Computed values

We ran HSE06 on a nearest-neighbor $\mathrm{Y_{Hf}}$–$\mathrm{V_{O}}$ pair in o-HfO$_2$ in Pca2$_1$ (charge +2, spin 1/2, on the O site with 3 Hf at a mean 2.10 Å, about C1 symmetry, nucleus: Hf with 7 O at 2.05 to 2.21 Å, 2.13 Å from the atom with the most spin) (remark: the electron may be partly the host's own) and found that its net spin on the atom (in its Voronoi cell) is -0.020 electrons, its net s spin on the atom (in its PAW sphere) is -0.001 electrons, its net p spin on the atom (in its PAW sphere) is -0.001 electrons and its net d spin on the atom (in its PAW sphere) is -0.020 electrons. We ran LAK on r2SCAN geometries on a Ga atom (neighbours O at 1.85, 1.87 and 1.90 Å; H at 1.63 Å; nearest metal Zn at 2.95 Å; 1.63 Å from the defect) at an O vacancy holding one H (charge 0; as H on metal; the missing O was bonded to 3 Ga; nearest metals Ga at 1.9 Å, Ga at 2.0 Å, Ga at 2.4 Å, Zn at 2.9 Å and Zn at 3.4 Å) in non-crystalline Ga-Zn oxide of metal composition Ga:Zn = 1:1 (remark: not checked against measurements; a learned potential made the glass; it may ionize in a larger cell; the isotropic part lacks core polarization; this form is never the stable one in HSE06) and found that its isotropic ⁶⁹Ga hyperfine coupling is 1446 MHz, its principal ⁶⁹Ga hyperfine value (smallest in size) is 1414 MHz, its principal ⁶⁹Ga hyperfine value (middle in size) is 1415 MHz and its principal ⁶⁹Ga hyperfine value (largest in size) is 1509 MHz. When the reaction Cu(dmap)2* → Cu(CH3N(CH3)CH2C(CH3)O)(dmap)* + H* on Al-terminated θ-CuAl2(001) precovered with 16.4 H per nm² (1.83 nm² cell, dmap: 1-dimethylamino-2-propoxide) is calculated with rev-vdW-DF2 (remark: the saddle has no imaginary mode on a rigid slab; the surface itself rearranges; the layer rearranges into a higher form than its reference, and a lower one may exist; may include a further rebuilding of the surface), the C-H distance in the transition state (breaking bond) is 2.74 Å and the zero-point correction to the forward barrier is -0.20 eV. When inward diffusion of P at the Pt(111) surface (2.1 P atoms/nm², from its most stable site on the surface to that up to 2.15 Å deep) is calculated with r2SCAN+rVV10 on rescaled rev-vdW-DF2 geometries (remark: not checked against measurements; the highest saddle may be that of a move along the surface), the overall barrier (without zero-point energy) is 1.47 eV. We ran HSE06 on substitutional B on the C site near the SiO$_2$/4H-SiC(11$\bar{2}$0) interface (2.2 Å deep in the 4H-SiC, measured from interface 1) (remark: one site in one model; one charge is only metastable; includes a wider rearrangement of the stack; this method missed its lab check) and found that its transition level above valence band of 4H-SiC (+3/+2) is -0.13 eV. We ran rev-vdW-DF2 on NH3 adsorbed on Mo(110) precovered with 1.7 acac per nm² (1.75 nm² cell, acac: acetylacetonate) (remark: the search may have missed a lower arrangement of the layer) and found that its net Bader charge on the adsorbate is 0.07 e, its work function change on adsorption is -0.28 eV and its highest harmonic wavenumber of the adsorbate is 3433 cm-1. We ran RPBE//rev-vdW-DF2 on H$_2$O$_2$(ads) → OOH(ads) + H(ads) on acetylacetonate-covered Rh(111) (1.9 ligands/nm²) (1.57 nm² cell, acac: acetylacetonate) (remark: an adsorbed state may be short-lived; only an estimate, as no saddle converged; a reactant or product has no intact minimum; further bonds break past the saddle) and found that its activation barrier from the adsorbed reactant is 0.82 eV. We ran HSE06 on a Ge vacancy near the interface of SiO2 on Si0.5Ge0.5(001) strained to Si (9.0 Å into the Si0.5Ge0.5 from interface 2, at a site bonded to 2 Ge + 2 Si, Fermi level at the VBM of Si0.5Ge0.5, against Ge) (remark: one site in one model; a nearby site is lower; a lower state of another sort isn't counted; not converged with the cell's size; not checked against measurements) and found that its formation energy (charge -2) is 3.98 eV. We ran r²SCAN on an O vacancy with added 2 F near the interface of SiO2 on Si0.75Ge0.25(001) strained to Si (0.4 Å into the a-SiO$_2$ from interface 1) (remark: one site in one model; one charge is only metastable; the same calculation in HSE06 missed its lab check) and found that its transition level above valence band of Si0.75Ge0.25 (+2/0) is -0.90 eV. We ran LC-ωPBE-D3(BJ)/SMD//B3LYP-D4 on the aqueous cleavage of the Si-Si bond of SiF3-SiH2CH3 (a cluster model of carbon-doped silicon) by F⁻ (3 added explicit waters, c(etchant) = 1 mol/L, along the associative path) (remark: this method missed its lab check) and found that its Gibbs energy of the first intermediate relative to the separated reactants (adduct, 25 °C) is -10.7 kJ/mol, its Gibbs energy of the second transition state relative to the separated reactants (Si-O forms, 25 °C) is 17.0 kJ/mol, its Gibbs energy of the second intermediate relative to the separated reactants (adduct, 25 °C) is 11.4 kJ/mol, its Gibbs energy of the third transition state relative to the separated reactants (Si-Si breaks and H transfer, 25 °C) is 99.1 kJ/mol and its Gibbs energy of the product complex relative to the separated reactants (25 °C) is -117.2 kJ/mol. When TS2 for Ti–O bond cleavage of TiF$_3$–OSi(OH)$_3$ by H$_3$PO$_4$ in water, a cluster model of titanium silicate (3 further explicit waters, etchant at 1 mol/L, a path on which the metal first binds the new group; at this point: H transfer) is calculated with B3LYP-D4/C-PCM, the Ti-O distance (bond to the leaving group) is 2.077 Å and the magnitude of the imaginary frequency is 594 cm-1. When a Ga atom (bonded to 4 O; 2.60 Å from the defect) at interstitial H (charge +1; as a hydroxyl; nearest metals Ga at 2.3 Å, In at 2.5 Å, In at 2.5 Å, Ga at 2.6 Å and Ga at 2.8 Å) in a-InGaZnO (In:Ga:Zn = 1:4:1) is calculated with r²SCAN (remark: such values missed their lab check; a learned potential made the glass), the quadrupole coupling C_Q of ⁷¹Ga is -8.5 MHz and the field-gradient asymmetry η is 0.56. We ran PBEsol on HSE06 geometries on a $\mathrm{Mo_{Al}}$ center in w-AlN (charge 0, spin 1/2, about Cs symmetry, nucleus: Mo with 5 N at 1.98 to 2.63 Å, part of the defect and with the most spin) (remark: transition-metal guests' couplings missed their lab check; the ground state is unsure; the orbital term is left out, and may be large) and found that its isotropic ⁹⁵Mo hyperfine coupling a is 51.1 MHz and its axial ⁹⁵Mo hyperfine coupling b (A∥ = a + 2b) is 26.5 MHz. We ran PBEsol on the band of the umbrella of CH3 bonded to N (mixed with the antisymmetric deformation of CH3 bonded to Si; 2 modes per cell) at the reacting site after the step SiMe3(NMe2) → SiMe3* + NMe2* on InP(110) (bare) (supercell cross-section 1.5 nm²) (remark: not checked against measurements; the product may have lower forms) and found that its infrared intensity (per cell, field normal to the surface) is 3.7 km/mol. When Ta$_2$NiSe$_7$ in C2/m (at the r2SCAN equilibrium geometry, lattice constants ordered b < a < c) is calculated with LAK (remark: without dispersion, so weakly bound layers or chains may lie too far apart; its Fermi surface is small, so slight doping could change this greatly), the mean Fermi velocity is 2.71 ×10⁵ m/s. When a nearest-neighbor $\mathrm{N_{O}}$–$\mathrm{Nb_{Zr}}$ pair in baddeleyite (ZrO$_2$) (charge -1, spin 1/2, on the O site with 4 Zr at a mean 2.21 Å, about C1 symmetry, nucleus: Nb with 6 O at 2.03 to 2.28 Å and 1 N at 2.04 Å, part of the defect and with the most spin) is calculated with r2SCAN on HSE06 geometries, the net spin on the atom (in its Voronoi cell) is 0.726 electrons. When the reaction AsH3(g) → AsH2* + H* (dissociative adsorption; AsH2 goes to the Ga atom and H to the N atom) at two bonded surface atoms (bare Ga and bare N) on bare GaAs(110) surface (periodic surface cell, 1.35 nm²) is calculated with r2SCAN+rVV10, the Bader charge of the reacting N atom at the transition state is -1.47 e, the Bader charge of the reacting Ga atom at the transition state is 1.01 e, the Bader charge of the reacting As atom at the transition state is 0.40 e and the Bader charge of the reacting H atom at the transition state is 0.13 e. When B on Si's site next to Mg on Si's site in 4H-SiC in P63mc (in its lowest form at each charge) is calculated with r²SCAN (remark: the spin is unsure; not checked against measurements), the lowest principal value of the elastic dipole (positive if it expands the crystal) (charge -1, Fermi level at the valence band top) is -3.6 eV, the middle principal value of the elastic dipole (positive if it expands the crystal) (charge -1, Fermi level at the valence band top) is 0.3 eV and the highest principal value of the elastic dipole (positive if it expands the crystal) (charge -1, Fermi level at the valence band top) is 7.1 eV. We ran r²SCAN on an O atom (bonded to 2 In and 1 Ga; 3.05 Å from the defect) at an O vacancy (charge 0; the missing O was bonded to 1 In and 2 Ga; nearest metals Ga at 1.4 Å, In at 1.9 Å, Ga at 2.2 Å, In at 3.6 Å and Ga at 3.7 Å) in amorphous In-Ga oxide (In:Ga = 1:1) (remark: not checked against measurements; a learned potential made the glass; with the core hole its sign may differ) and found that its initial-state O 1s binding-energy shift (relative to its element's mean in the defect-free film) is 0.18 eV and its initial-state O 1s binding-energy shift (relative to the same atom without the defect) is 0.12 eV. When Sr-substituted polar orthorhombic Hf$_{0.5}$Zr$_{0.5}$O$_2$ with Sr on 3.12% of cation sites and 1.56% of the O sites vacant to compensate it (+3% biaxial strain relative to the polar phase's (111) plane, lowest-energy orientation for this phase, one Zr$_{16}$Hf$_{15}$SrO$_{63}$ SQS cell) is calculated with LDA (remark: not checked against measurements), the shortest edge of the pseudocubic cell is 5.070 Å, the middle edge of the pseudocubic cell is 5.084 Å and the longest edge of the pseudocubic cell is 5.260 Å. When a $\mathrm{W_{Ga}}$ center in GaAlSb$_2$ in P$\bar{4}$m2 (chemically ordered alloy) is calculated with HSE06 (remark: spin-orbit coupling matters here, and is left out; less sure for a partly filled d or f shell), the transition level above valence band (+1/0) is 0.63 eV and the transition level below conduction band (+1/0) is 0.46 eV. We ran HSE06 ΔSCF on an O atom (bonded to 2 Si at 1.63 to 1.66 Å with an angle of 131°; 1.5 Å from the defect's centre; 5.4 Å into the amorphous SiO2 from the interface) at interstitial H (charge +1; 4.1 Å into the amorphous SiO2 from the interface) in a stack of a-SiO$_2$/a-InGaZnO$_4$ stack (remark: atoms' shifts narrowly missed their lab check; one small model of the interface; includes this model's interface dipole) and found that its core-level O 1s binding-energy shift (relative to the mean line inside the amorphous InGaZnO4 without the defect) is 3.09 eV. When a nearest-neighbor $\mathrm{N_{Si}}$–$\mathrm{Se_{Si}}$ pair in Si-I (charge 0, spin 1/2, about C3v symmetry, nucleus: Si with 3 Si at 2.33 to 2.35 Å and 1 Se at 2.42 Å, with the most spin, mean of 3 alike) is calculated with DD-PBE0 on HSE06 geometries (remark: the cell is far too small for this state; sensitive to the k-mesh), the net spin on the atom (in its Voronoi cell) is 0.058 electrons. We ran r2SCAN+rVV10 on a stack of 6 WSe$_2$ monolayers in AbA BcB AbA CaC BcB CaC order (stacking order: bottom → top, anions: uppercase) and found that its spacing between the facing atomic planes of layers 1 and 2 (from the bottom) is 3.273 Å, its spacing between the facing atomic planes of layers 2 and 3 (from the bottom) is 3.264 Å, its spacing between the facing atomic planes of layers 3 and 4 (from the bottom) is 3.264 Å, its spacing between the facing atomic planes of layers 4 and 5 (from the bottom) is 3.264 Å and its spacing between the facing atomic planes of layers 5 and 6 (from the bottom) is 3.273 Å. When Hf–N bond scission in Hf(OH)$_3$-NH$_2$ (oxidized Hf nitride surface cluster) by aqueous HF in the presence of H$_3$O⁺ (with 3 extra waters treated explicitly, 1 mol L⁻¹ preassembled etchant, metal first coordinates the incoming group) is calculated with ωB97M-V/C-PCM//B3LYP-D4 (remark: this method missed its lab check; the change with temperature is unreliable; the metal has fewer neighbors than in many solids, so may react far more easily than its film; the metal may hold too few waters; ωB97M-V's barriers on metals are below measured ones), the log10 of the Eyring rate per bond in s⁻¹ (80 °C, 1 mol/L of preassociated etchant) is 6.3. We ran r2SCAN with HSE06 band edges on a $\mathrm{Nb_{Al}}$ center in Ga$_7$AlAs$_8$ in F$\bar{4}$3m (ordered alloy, at the chemical-potential limit that minimizes the defect formation energy, μ_Nb = -1.35 eV and μ_Al = -1.01 eV referenced to the elements) (remark: the defect may not keep this charge in a larger cell; not checked against measurements) and found that its formation energy with Fermi level at valence band top (charge -1) is 4.23 eV. When the reaction NH3(g) → NH2* + H* (dissociative adsorption; NH2 goes to the Ge atom and H to the Sn atom) at neighbouring atoms of two dimers in one row (bare Ge and bare Sn) on clean Ge(001)-2×1 (2.56 nm² cell) is calculated with transition-state theory on RPBE//r2SCAN+rVV10 (remark: r2SCAN+rVV10 missed its lab check on barriers), the log10 of the rate of crossing the barrier in s⁻¹ (from the gas at 1 Torr, per free site, 300 °C) is -5.6, the log10 of the rate of crossing the barrier in s⁻¹ (from the gas at 1 Torr, per free site, 400 °C) is -4.4, the log10 of the rate of crossing the barrier in s⁻¹ (from the gas at 1 Torr, per free site, 500 °C) is -3.6, the log10 of the rate constant of crossing the barrier in s⁻¹ (from the adsorbed state, 300 °C) is 0.2, the log10 of the rate constant of crossing the barrier in s⁻¹ (from the adsorbed state, 400 °C) is 2.0 and the log10 of the rate constant of crossing the barrier in s⁻¹ (from the adsorbed state, 500 °C) is 3.3. When AlH(Me-amd) adsorbed on Al-terminated Ni2Al3(10-11) (Me-amd: N,N'-dimethylacetamidinate) is calculated with r2SCAN+rVV10//rev-vdW-DF2 (remark: the same calculation in rev-vdW-DF2 missed its lab check), the formation energy (against Al(s), CH4(g), NH3(g) and H2(g)) is 2.15 eV. We ran rev-vdW-DF2 on an ordered monolayer of the sulfonic acid C6H6O3S (R-SO3H → RSO3* + H*, R = phenyl, H* on a surface anion) on clean (10$\bar{1}$0) facet of GaN (grafting density 2.43 molecules/nm², 2 per simulation cell) (remark: this kind of calculation missed its lab check; such changes were mostly too negative) and found that its change in work function on coating (the step in the vacuum level, with no band bending) is -0.61 eV. We ran HISS on interstitial H in amorphous In-Mg oxide (In:Mg = 5:1) (mean over samples) (remark: a learned potential made the glass; the activation energy is too high, to judge by measurements on In-Ga-Zn oxides) and found that its long-range migration barrier from the deepest site (charge +1) is 1.39 eV. When an O atom (bonded to 1 In and 3 Zn; 3.80 Å from the defect) at interstitial H (charge +1; as a hydroxyl; nearest metals Zn at 2.4 Å, Zn at 2.5 Å, Zn at 2.6 Å, In at 2.7 Å and Zn at 3.0 Å) in non-crystalline In-Zn oxide of metal composition In:Zn = 1:2 is calculated with LAK on r2SCAN geometries (remark: such values missed their lab check; a learned potential made the glass), the quadrupole coupling C_Q of ¹⁷O is 2.16 MHz. When the ligand-exchange pathway from WO$_2$(CH$_3$)Cl + Al(CH$_3$)$_3$ to WO$_2$(CH$_3$)$_2$ + Al(CH$_3$)$_2$Cl in the gas phase is calculated with PW6B95-D3(BJ)//ωB97X-D3(BJ) (remark: not checked against measurements; the saddle lies below the separated products), the activation enthalpy at 298 K (from separated reactants, singlet path) is -55.9 kJ/mol.